{"compound": "single Si atom adsorbed on Ti(0001)", "method": "RPBE", "remark": "the same calculation in r2SCAN+rVV10 missed its lab check on barriers", "barrier for replacement of a surface-layer atom by the adatom (exchange process) [eV]": 0.928}